First-principles data

crystal & symmetry & functional & result & measured \\
\hline
Sc₃BeB₅ (scandium beryllium boride) & R32, No. 155 & r²SCAN+rVV10 & density 3.46 g/cm³; energy above competing phases 66 meV/atom; cohesive energy 6.05 eV/atom; states at Fermi level 0.31 per eV per atom & - \\
As₂TeS₂ & C2, No. 5 & r²SCAN+rVV10 & density 3.89 g/cm³; cohesive energy 3.00 eV/atom & - \\
MoOS & R3m & r²SCAN+rVV10 & density 5.63 g/cm³; energy above competing phases 135 meV/atom; cohesive energy 5.41 eV/atom & - \\
CoMn₄N₅ (cobalt manganese nitride) & I4/m, No. 87 & r2SCAN & density 6.53 g/cm³; energy above competing phases 36 meV/atom; cohesive energy 4.59 eV/atom; states at Fermi level 0.19 per eV per atom & - \\
CuFe2Se3 & Pnma & r2SCAN & density 5.33 g/cm³; energy above competing phases 36 meV/atom; cohesive energy 3.84 eV/atom & - \\
Ta₂Mn₃Si (tantalum manganese silicide) & P6₃/mmc, No. 194 & r2SCAN & density 11.39 g/cm³; energy above competing phases -16 meV/atom; cohesive energy 5.39 eV/atom; states at Fermi level 0.74 per eV per atom & - \\
Ca4Mn3O3(BO3)3(CO3) & P63 & r²SCAN+U & density 3.52 g/cm³; energy above competing phases -10 meV/atom & density 3.44 g/cm³ (gaudefroyite, calculated from cell, Mn-deficient composition, X-ray) \\
InCl₂F & Immm, No. 71 & r²SCAN+rVV10 & density 3.84 g/cm³; energy above competing phases 4 meV/atom; cohesive energy 3.46 eV/atom & - \\
alpha-GeSe & - & r2SCAN & density 5.08 g/cm³; energy above competing phases 36 meV/atom; cohesive energy 3.41 eV/atom & density 5.6 g/cm³ (orthorhombic, 298 K), cohesive energy 642 kJ/mol (heats of formation) \\
CrO₃ (chromium oxide) & Pnma, No. 62 & r²SCAN+rVV10 & density 3.45 g/cm³; energy above competing phases 77 meV/atom; cohesive energy 4.70 eV/atom & CrO3 (Ama2): density 2.74 g/cm³, cohesive energy 1733.6 kJ/mol (298.15 K, atomisation enthalpy at 298 K) \\
garnet-type La₃Sc₂Ga₃O₁₂ & - & r2SCAN & density 5.67 g/cm³; energy above competing phases -36 meV/atom; cohesive energy 6.35 eV/atom & - \\
intermetallic InPb₂Bi & I4/mmm, No. 139 & r2SCAN & density 10.01 g/cm³; energy above competing phases 80 meV/atom; cohesive energy 2.54 eV/atom; states at Fermi level 0.41 per eV per atom & - \\